First-principles data

Formula, Symmetry, Functional, Remark, Result
C12H10CdCl2N6S2, P2/c, HSE, -, calculated Eg^dir 1.44 eV; calculated band-gap energy (incl. SOC) 1.14 eV
KAuI4O12, "C2, #5", r²SCAN, -, calculated Eg^dir 2.75 eV; calculated band-gap energy (incl. SOC) 2.68 eV
MnCaSrS3, "Pnma, #62", r²SCAN, -, calculated Eg^dir 2.04 eV
SnMgF4, "P-1, #2", HSE, -, calculated Eg^dir 4.84 eV; calculated band-gap energy (incl. SOC) 4.64 eV; calculated minimum direct band gap with spin-orbit coupling 4.80 eV
TmPr2K3Te6, "C2/m, #12", r2SCAN+rVV10, 4f levels left out, calculated Eg^dir 2.08 eV; calculated band-gap energy (incl. SOC) 1.24 eV; calculated minimum direct band gap with spin-orbit coupling 1.96 eV
Ag2YF5, "Pnma, #62", HSE, -, calculated Eg^dir 3.77 eV; calculated band-gap energy (incl. SOC) 3.65 eV; calculated minimum direct band gap with spin-orbit coupling 3.65 eV
Cr3O5, "C2/c, #15", HSE, -, calculated Eg^dir 0.16 eV
CuYCaS3, "Pnma, #62", HSE, -, calculated Eg^dir 2.09 eV; calculated band-gap energy (incl. SOC) 2.09 eV
γ-FeNaO2, -, HSE, -, calculated Eg^dir 4.64 eV
KMo2O2(PO4)(P2O7), C2/c, HSE, -, calculated Eg^dir 3.31 eV
Hg2CdSe3, Cc, HSE, -, calculated Eg^dir 0.37 eV; calculated band-gap energy (incl. SOC) 0.25 eV; calculated minimum direct band gap with spin-orbit coupling 0.25 eV
ordered K0.5Li0.5F, "P4/nmm, #129", HSE, -, calculated Eg^dir 9.14 eV; calculated band-gap energy (incl. SOC) 8.90 eV
PuY2CeO8, "Pmmm, #47", HSE, -, calculated Eg^dir 1.62 eV
RhCs2Br5, "I4mm, #107", HSE, -, calculated Eg^dir 2.07 eV; calculated band-gap energy (incl. SOC) 1.92 eV; calculated minimum direct band gap with spin-orbit coupling 1.96 eV
MgGeF6, "Fm-3m, #225", HSE, -, calculated Eg^dir 8.37 eV; calculated band-gap energy (incl. SOC) 8.36 eV
V2S3, "P-1, #2", HSE, -, calculated Eg^dir 0.71 eV